Calculated properties

the product complex of the gas-phase protolysis TaH3Cl2 + H2 → TaH4Cl + HCl, singlet; ωB97M-V//ωB97X-D3(BJ) (remark: not checked against measurements); ΔH_298 with respect to the isolated reactants 157.2 kJ mol⁻¹
wet chemical oxidation of the Si-Si bond of Si(SiH$_{3}$)(OH)$_{2}$-SiH$_{3}$ (Si cluster model) with aqueous HOCl, 3 further explicit waters, etchant at 1 mol/L, one-step oxidation; r²SCAN-D4/SMD//B3LYP-D4 (remark: this method missed its lab check); Gibbs energy change ΔG for forming the prereaction complex from the separated reactants at 25 °C 17.2 kJ mol⁻¹; Gibbs energy of the transition state relative to the separated reactants (2 Si-O bonds form, Si-Si breaks, O-Cl breaks and 2 H transfers, 25 °C) 54.1 kJ/mol; free energy of the product complex with respect to the isolated reactants at 25 °C -465.9 kJ mol⁻¹
AlH3(N(CH3)3) adsorbed on Al-terminated Al3Ti(110) precovered with 15.0 F per nm², 1.4 nm² cell; RPBE//rev-vdW-DF2 (remark: the same calculation in rev-vdW-DF2 missed its lab check on clean surfaces; the surface itself rearranges; the layer rearranges into a lower form than its reference; an adsorbed state may be short-lived; it may split as it lands; may include a further rebuilding of the surface; it binds differently on the clean surface); coverage-induced change in adsorption energy from the clean surface (positive if weaker) 0.41 eV
Mg1 O1, Ga–Sc complex (Ga$_{\mathrm{Mg}}$–Sc$_{\mathrm{Mg}}$), charge -1, spin 1/2, about C2v symmetry, nucleus: O with 5 Mg at 2.03 to 2.13 Å and 1 Sc at 2.20 Å, 2.2 Å from the atom with the most spin, mean of 2 alike; r²SCAN on HSE06 geometries (remark: in a test radical the isotropic part was over 25% off the all-electron value); ¹⁷O isotropic hyperfine coupling constant -7.71 MHz; anisotropic ¹⁷O hyperfine coupling constant b (A∥ = a + 2b) -4.69 MHz
surface-chlorinated α-Al$_{2}$O$_{3}$(0001) with terminal Cl and bridging OH coverages of 5.1 and 5.1 nm⁻², respectively, etch step *AlCl + HF(g) → *AlCl-F + H (on 1 O) (HF splitting its H-F bond), 1.37 nm² cell; transition-state theory on HSE06-D3(BJ)//r²SCAN+rVV10 (remark: not checked against measurements; the saddle may be that of another motion); log10 reaction rate (s⁻¹ per free site, from gas, 1 Torr, 25 °C) 3.3; log10 reaction rate (s⁻¹ per free site, from gas, 1 Torr, 250 °C) 2.8; log10 reaction rate (s⁻¹ per free site, from gas, 1 Torr, 600 °C) 2.7; log₁₀ of the surface reaction rate constant k (s⁻¹) from the adsorbed state at 25 °C 6.9; log₁₀ of the surface reaction rate constant k (s⁻¹) from the adsorbed state at 250 °C 9.3; log₁₀ of the surface reaction rate constant k (s⁻¹) from the adsorbed state at 600 °C 10.5
elementary step SiCl$_{3}$CH$_{3}$* → SiCl$_{2}$CH$_{3}$* + Cl* at the Co/Si-terminated (110) surface of CoSi$_{2}$; r²SCAN+rVV10//rev-vdW-DF2 (remark: the same calculation in rev-vdW-DF2 missed its lab check); energy barrier for the surface reaction from the adsorbed initial state 0.65 eV; transition-state energy relative to the gas-phase reactant 0.11 eV
clean In$_{0.5}$Ga$_{0.5}$As(110), C atom (bonded to 3 H and C; one of 2 alike) of intact adsorbed acetylacetone (enol), coverage 0.69 per nm²; HSE06 ΔSCF on r²SCAN+rVV10 geometries (remark: not checked against measurements; the alloy is an ordered stand-in; less sure, as electrons probably drifted into a level that the hole pulls down); C 1s BE shift relative to the free Hacac molecule (C bonded to 3 H and C), 2-atom average -0.66 eV
(CH3)2NNH2(ads) → CH3N(CH2)NH2(ads) + H(ads) on MeCp-covered Ir(111) (1.9 MeCp/nm²), surface cell area 1.61 nm²; rev-vdW-DF2 (remark: this method missed its lab check on clean surfaces' barriers; any barrier to entering the layer is left out); transition-state energy relative to the gas-phase reactant -0.53 eV
isolated titanium adatom on the (0001) surface of ruthenium subjected to 3% tensile biaxial strain; r²SCAN+rVV10; nearest Ru neighbor distance in the transition-state geometry of the most favorable hop 2.33 Å; z$_{TS}$ − z$_{top}$(clean) for the lowest-barrier hop 1.71 Å; net atomic charge from Bader analysis at the saddle of the easiest hop 1.10 e; magnitude of the Hirshfeld atomic spin population N↑ − N↓ of the adatom at the easiest hop's saddle point 0.00 Bohr magnetons
adsorbate-free Ta(110), surface Ta atom (bonded to 10 Ta, and to 3 C and N of the adsorbate; 0.1 Å above the adsorbate-free surface's top heavy atom) beside intact adsorbed pyridine, coverage 0.81 per nm²; RPBE ΔSCF on r²SCAN+rVV10 geometries (remark: its lab check passed, but had no case like this); Ta 4f7/2 core-level binding energy (CLBE, Fermi-level reference, aligned to one measured peak) 22.14 eV; Ta 4f7/2 binding energy shift relative to the substrate peak 0.57 eV
Si, Au–Sn complex (Au$_{\mathrm{Si}}$–Sn$_{\mathrm{Si}}$), net spin 1 μB at charge 0 and 0 μB at charge -1; HSE06 (remark: from an extrapolated curve; such barriers missed their lab check, and real ones can be far lower); height of the crossing point above the initial-state minimum in the configuration coordinate diagram, hole capture at q = -1 0.74 eV
ZnInGaO4 in R3m, Co on In's site, ordered model, charge +1, 1 unpaired electron, no free-carrier scattering, 1e20 defects/cm³; r²SCAN + T-matrix and Boltzmann transport (remark: this method missed its lab check on dopants that give free carriers; the defect's scattering is probably a little low; leaves out scattering by the defect's spin or reorientation; the change in the bonds probably reaches beyond the atoms calculated; the real, disordered material conducts heat much less well); mean defect scattering rate of 0.5 THz phonons 0.017 ns⁻¹; mean defect scattering rate of 1 THz phonons 0.27 ns⁻¹; mean defect scattering rate of 1.5 THz phonons 1.4 ns⁻¹; mean defect scattering rate of 2 THz phonons 3.7 ns⁻¹; mean defect scattering rate of 3 THz phonons 38 ns⁻¹; mean defect scattering rate of 4 THz phonons 67 ns⁻¹